Relaxed structures from a DFT study of atomic C adsorbed on Si-terminated CoSi2(111) precovered with 16.1 Si per nm²

They can include metastable forms and reference structures, such as a clean host or a free molecule. Learned potentials proposed many of the starting structures, and made any amorphous part.

A slab (CCo36Si90), relaxed in rev-vdW-DF2 with the first 54 atoms held:
127
Lattice="11.3475 0 0 -5.6737 9.8272 0 0 0 27.5" pbc="T T F"
Si 0 2.184 6
Si 3.783 2.184 6
Si 7.565 2.184 6
Si -1.891 5.46 6
Si 1.891 5.46 6
Si 5.674 5.46 6
Si -3.782 8.735 6
Si 0 8.735 6
Si 3.783 8.735 6
Co 1.891 1.092 6.772
Co 5.674 1.092 6.772
Co 9.456 1.092 6.772
Co 0 4.368 6.772
Co 3.783 4.368 6.772
Co 7.565 4.368 6.772
Co -1.891 7.643 6.772
Co 1.891 7.643 6.772
Co 5.674 7.643 6.772
Si 0 0 7.544
Si 3.783 0 7.544
Si 7.565 0 7.544
Si -1.891 3.276 7.544
Si 1.891 3.276 7.544
Si 5.674 3.276 7.544
Si -3.783 6.552 7.544
Si 0 6.552 7.544
Si 3.783 6.552 7.544
Si 1.891 1.092 9.088
Si 5.674 1.092 9.088
Si 9.456 1.092 9.088
Si 0 4.368 9.088
Si 3.783 4.368 9.088
Si 7.565 4.368 9.088
Si -1.891 7.643 9.088
Si 1.891 7.643 9.088
Si 5.674 7.643 9.088
Co 0 0 9.861
Co 3.783 0 9.861
Co 7.565 0 9.861
Co -1.891 3.276 9.861
Co 1.891 3.276 9.861
Co 5.674 3.276 9.861
Co -3.783 6.552 9.861
Co 0 6.552 9.861
Co 3.783 6.552 9.861
Si 0 2.184 10.633
Si 3.783 2.184 10.633
Si 7.565 2.184 10.633
Si -1.891 5.46 10.633
Si 1.891 5.46 10.633
Si 5.674 5.46 10.633
Si -3.782 8.735 10.633
Si 0 8.735 10.633
Si 3.783 8.735 10.633
Si 3.806 -0.001 12.185
Si -1.864 3.258 12.178
Si 1.913 3.262 12.179
Si 5.692 3.255 12.187
Si -3.758 6.537 12.182
Si 0.03 6.531 12.183
Si 3.809 6.532 12.186
Si -5.646 9.819 12.179
Si 1.915 9.814 12.182
Co -1.872 5.441 12.942
Co 5.698 5.44 12.941
Co -3.762 8.728 12.938
Co 0.018 8.72 12.946
Co 3.807 8.722 12.934
Co 0.021 2.167 12.952
Co 3.794 2.182 12.979
Co 7.585 2.17 12.951
Co 1.922 5.446 12.958
Si 1.905 1.078 13.732
Si 5.686 1.083 13.71
Si 9.469 1.081 13.711
Si 0.016 4.353 13.702
Si 3.806 4.36 13.746
Si 7.584 4.351 13.718
Si -1.88 7.63 13.695
Si 1.906 7.636 13.703
Si 5.694 7.633 13.694
Si -1.869 5.436 15.234
Si 1.908 5.434 15.249
Si 5.716 5.434 15.223
Si -3.76 8.723 15.229
Si 0.009 8.721 15.235
Si 3.793 8.743 15.214
Si 0.019 2.175 15.251
Si 3.785 2.199 15.289
Si 7.567 2.168 15.253
Co 5.672 1.075 16.043
Co 0.018 4.357 16.049
Co -1.876 7.626 16.029
Co 1.907 7.64 16.046
Co 5.703 7.632 16.035
Co 1.89 1.067 16.091
Co 9.465 1.079 16.062
Co 3.835 4.41 16.14
Co 7.588 4.364 16.081
Si 3.789 6.587 16.634
Si 11.341 0.007 16.743
Si 5.71 3.235 16.825
Si -1.86 3.255 16.772
Si 1.921 3.268 16.766
Si -3.749 6.527 16.794
Si 0.014 6.547 16.773
Si -1.892 9.801 16.782
Si 1.892 9.825 16.775
Si 5.713 7.584 18.247
Si 5.61 0.958 18.343
Si -1.904 7.574 18.312
Si 1.887 1.043 18.434
Si 9.426 1.042 18.39
Si 7.598 4.216 18.392
Si 0.037 4.346 18.374
Si 1.882 7.611 18.36
Si 4.099 4.481 18.474
Si 2.038 3.346 19.274
C 4.931 6.042 19.282
Si -1.824 3.219 19.421
Si -0.028 6.514 19.404
Si -1.943 9.693 19.439
Si 1.828 9.788 19.401
Si 5.759 3.035 19.457
Si 5.559 9.651 19.461
Si 6.798 6.056 19.775
Si 3.761 7.376 19.925
